crystal	space group	case	functional	mean surface energy [J/m²]	mean tensile surface stress averaged over directions [N/m]
AlZn2La	Cmcm, no. 63	(001) slab, top layer Zn, then Zn and, on the other side, top layer LaAl, then Zn	DFT-r2SCAN	1.17	0.6
In3Pt2PdSc3	P-62m, no. 189	(10-10) slab, top layer In, then Pt and, on the other side, top layer ScPdIn, then In	DFT-r2SCAN	1.46	1.3
SnZn5Sc6	Cmmm, no. 65	(001) slab, top layer Zn2Sn, then 3 Sc and, on the other side, top layer 3 Sc, then 3 Zn	DFT-r2SCAN	1.49	1.4
Ag2HgGeTe2Se2	C2	(110) surface, ending in half a plane of Hg over Se and, on the other side, ending in half a plane of Hg over Te	r2SCAN+rVV10	0.37	0.0
NbMnSr2O6	I4/m, no. 87	(101) slab, top layer SrO, then O and, on the other side, top layer O, then Mn	DFT-r2SCAN	1.55	-0.6
SnHgCuAgSe4	I-4, no. 82	(101) slab, top layer Se, then Hg and, on the other side, top layer Cu, then Se	r2SCAN+rVV10	0.42	0.2
PdNiAs	P-62m, no. 189	(11-21) slab, top layer NiAs, then Pd and, on the other side, top layer 2 As, then 2 Pd	DFT-r2SCAN	0.85	2.4
TbRhIn5	P4/mmm	(100) surface, ending in 3 In over TbRhIn2 and, on the other side, ending in TbRhIn2 over 3 In	DFT-r2SCAN	0.97	1.7
Ba7AlB6O18	R-3, no. 148	(10-11) slab, top layer O, then BaO (out of BaO2) and B and, on the other side, top layer O, then O (out of BaO2) and B	DFT-r2SCAN	0.75	0.2
InAg2SrGe	Imm2, no. 44	(011) slab, top layer Ag, then Ag and Ge and, on the other side, top layer Sr, then In	DFT-r2SCAN	0.86	-0.3
ZrRuRhAl	F-43m	(111) surface, ending in half a plane of Rh over Al and, on the other side, ending in half a plane of Rh over Zr	DFT-r2SCAN	2.74	2.7
SnRhZr	P-62c, no. 190	(0001) slab, top layer a half layer of Rh, then 3 Sn and, on the other side, top layer a half layer of Rh, then Zr3Rh	DFT-r2SCAN	1.91	1.2
ZnRh4Sc3	R-3m, no. 166	(10-11) slab, top layer Zn, then Rh and, on the other side, top layer Rh, then Sc, Rh, Sc, Rh and Sc	DFT-r2SCAN	2.02	1.3
CaRuO3	Pnma	(010) surface, ending in CaO over O and, on the other side, ending in O over Ru	DFT-r2SCAN	1.41	1.0
Cr8P5	Amm2	(031) surface, ending in Cr over Cr and P and, on the other side, ending in P over Cr2P2	DFT-r2SCAN	1.57	0.3
nickelphosphide (trinickel phosphide)	-	(101) slab, top layer Ni, then Ni and NiP and, on the other side, top layer P, then Ni	DFT-r2SCAN	1.89	2.4
AlLa3C	Pm-3m, no. 221	(100) slab, top layer La2C, then LaAl and, on the other side, top layer LaAl, then La2C	DFT-r2SCAN	0.72	1.2
Ga2Ce	P6/mmm, no. 191	(0001) slab, top layer Ce, then 2 Ga and, on the other side, top layer 2 Ga, then Ce	DFT-r2SCAN	1.36	-0.4
IrRhY	Imma, no. 74	(001) slab, top layer 2 Rh, then Y and, on the other side, top layer Y, then 2 Ir	DFT-r2SCAN	2.07	2.5
La5Si3	I4/mcm, no. 140	(001) slab, top layer Si, then 2 La and, on the other side, top layer 2 La, then LaSi2	DFT-r2SCAN	0.81	0.4
MgCu2SiTe4	I-42m, no. 121	(110) slab, top layer Te, then 2 Cu and, on the other side, top layer MgSiTe2, then Te	r2SCAN+rVV10	0.62	0.6
TlTh2	I4/mcm, no. 140	(110) slab, top layer 2 Th, then Th and, on the other side, top layer Th, then 2 Tl	DFT-r2SCAN	1.25	1.2
CuTi3O	Cmcm, no. 63	(010) slab, top layer Ti, then 2 O and, on the other side, top layer 2 Ti, then 2 Cu	DFT-r2SCAN	2.35	2.4
Nd2Li2Si3	Cmcm, no. 63	(010) slab, top layer a half layer of Nd, then 2 Li and, on the other side, top layer a half layer of Nd, then 2 Si	DFT-r2SCAN	1.16	0.8